Calculations on Zn substituting for Si at the (131) twin boundary in C54 TiSi2 (2.74 solute atoms per nm², with a the shortest axis and c the longest) with DFT (r2SCAN) yield a shortest Zn-Si distance of 2.46 Å, a shortest Zn-Ti distance of 2.47 Å, a Bader charge of the Zn solute of -0.33 e and an expansion normal to the boundary, relative to the clean one of -0.06 Å.